* Ga2AlIn3N6 in P31m, no. 157, (10-10)-oriented surface, 15.2 Å slab: GGA-PBE electron affinity (EA) 4.58 eV
* VTlO3 in Pbcm, no. 57, (010)-oriented surface, 21.9 Å slab: r²SCANh electron affinity (EA) 4.03 eV
* Cu2O in Pn-3m, no. 224, (111)-oriented surface, 5.0 Å slab: GGA-PBE electron affinity (EA) 4.44 eV [experiment: Cu2O (Pn-3m): electron affinity 3.1 eV (approximate value)]
* ordered GeS0.5Se0.5 in Pmc21, no. 26, 2D sheet, thickness of 3 layers: rev-vdW-DF2 (remark: doubtful) electron affinity (EA) 3.69 eV
* orthorhombic AlAgO2, (010)-oriented surface, 6.9 Å slab: GGA-PBE electron affinity (EA) 4.86 eV
* NaSbSeTe in R3m, (11-20) surface, 4.2 Å film: SCAN electron affinity (EA) 2.89 eV
* SiGe in R-3m, (11-20) surface, 3.9 Å film, hydrogen-capped: HSE06@PBE electron affinity (EA) 2.57 eV
* HfO2 in P42/nmc, no. 137, (100)-oriented surface, 10.8 Å slab: GGA-PBE electron affinity (EA) 2.00 eV [experiment: HfO2 (phase not stated): electron affinity 2.7 eV]
* MoSTe, 2D sheet: r²SCAN+rVV10 (remark: doubtful) electron affinity (EA) 4.96 eV
* WS3 in P4/ncc, no. 130, 2D sheet, thickness of 2 layers: LDA electron affinity (EA) 4.88 eV
* orthorhombic CaH2, (010)-oriented surface, 7.1 Å slab: GGA-PBEsol electron affinity (EA) 1.40 eV
* double perovskite WMgSr2O6 in I4/m, no. 87, (100)-oriented surface, 8.3 Å slab: GGA-PBEsol electron affinity (EA) 3.57 eV
* fluorite CdF2, (111)-oriented surface, 12.7 Å slab: GGA-PBEsol electron affinity (EA) 5.36 eV [experiment: CdF2 (fluorite, Fm-3m): electron affinity 4 eV (single crystal, photoemission yield)]
* ordered Al0.5Ga0.5Te0.5Se0.25S0.25, 2D sheet: r²SCAN (remark: doubtful) electron affinity (EA) 3.85 eV
* Ag2KAsO4 in I-42m, no. 121, (100)-oriented surface, 14.7 Å slab: PBE+D3 electron affinity (EA) 4.72 eV
* SiO2 in Pna21, no. 33, (010)-oriented surface, 14.3 Å slab: PW91 electron affinity (EA) 4.32 eV [experiment: SiO2 (amorphous): electron affinity 0.9 eV (298 K)]